Computed values

crystal	functional	remark	result
crystalline Ti3Pt on a-Al2O3, with 2 interfacial O atoms per nm²	r2SCAN meta-GGA	a learned potential made the glass	work function Φ of the detached electrode 3.962 eV; unrelaxed work of separation 3.662 J/m^2
crystalline Ti3Ag on a-HfSiO4, with 7 interfacial O atoms per nm²	r2SCAN meta-GGA	a learned potential made the glass	work function Φ of the detached electrode 3.671 eV; unrelaxed work of separation 1.816 J/m^2
AgCoO2 (0001)/hexagonal Si3N4 (10-10)	r2SCAN+rVV10	-	separation work 1.53 J/m^2; minimum interfacial distance 2.11 Å; interface dipole -1.03 eV
NiBr2 (0001) on a Se (10-10) substrate	r2SCAN+rVV10 with HSE06 band edges	-	valence band offset Ev(NiBr2) − Ev(Se) -1.79 eV; conduction band offset Ec(NiBr2) − Ec(Se) -0.08 eV
R-3m Bi2GeTe4(0001) on Fm-3m ZrO2(111)	r2SCAN+rVV10	-	separation work 0.31 J/m^2; minimum interfacial distance 3.25 Å; interface dipole 0.04 eV
SrBi2Ta2O9 (100) on a BeTe (100) substrate	r2SCAN+rVV10 with HSE06 band edges	-	valence band offset Ev(SrBi2Ta2O9) − Ev(BeTe) -3.32 eV; conduction band offset Ec(SrBi2Ta2O9) − Ec(BeTe) -1.97 eV
Zr (10-10)/W2C (010)	r2SCAN+rVV10	-	separation work 5.40 J/m^2; minimum interfacial distance 2.12 Å; contact potential difference -0.97 eV
I-42d AgAlTe2(110) on I-42d AgGaTe2(110), fit 4	r2SCAN+rVV10 with HSE06 band edges	this method missed its lab check	valence band offset Ev(AgAlTe2) − Ev(AgGaTe2) -0.46 eV; conduction band offset Ec(AgAlTe2) − Ec(AgGaTe2) 0.45 eV
Cu2ZnSiS4 (010) on an AuI (001) substrate	r2SCAN+rVV10 with HSE06 band edges	-	valence band offset Ev(Cu2ZnSiS4) − Ev(AuI) -0.56 eV; conduction band offset Ec(Cu2ZnSiS4) − Ec(AuI) 0.04 eV
Sr2GeSe4 (100)/Cu2CdSiTe4 (110)	r2SCAN+rVV10	-	separation work 0.56 J/m^2; minimum interfacial distance 2.31 Å; interface dipole -0.79 eV
WSe2/PtSe2 van der Waals heterostructure	HSE06 with r2SCAN's spin-orbit shift	-	calculated band gap of PtSe2 1.741 eV; calculated band gap of WSe2 1.720 eV
Rb2PtS2 (011) with a NiSi (111) overlayer	r2SCAN+rVV10 with HSE06 band edges	this method failed a lab check: a barrier's change between two metals on one substrate	n-SBH 0.75 eV; p-SBH 1.66 eV
hexagonal BN (0001) with an YPt3 (111) overlayer	r2SCAN+rVV10 with HSE06 band edges	this method failed a lab check: a barrier's change between two metals on one substrate	n-SBH 2.29 eV; p-SBH 3.23 eV
film of Y3Ge5 on CdTe (001)	r2SCAN with HSE06 band edges	this method failed a lab check: a barrier's change between two contacts on one III–V crystal; this method failed a lab check: a barrier's change between two nitrides or other such compounds on Si or Ge	n-SBH 0.03 eV; p-SBH 1.21 eV
Pm-3m TlCl(100) on P4/nmm SmSF(001)	r2SCAN+rVV10 with HSE06 band edges	4f levels left out	valence band offset Ev(TlCl) − Ev(SmSF) 1.21 eV; conduction band offset Ec(TlCl) − Ec(SmSF) 1.44 eV
a-Hf0.8Ta0.2O1.28N0.55 on top of 4H-SiC	r2SCAN with hybrid band edges	a learned potential made the glass	valence band offset Ev(4H-SiC) − Ev(Hf0.8Ta0.2O1.28N0.55) 1.07 eV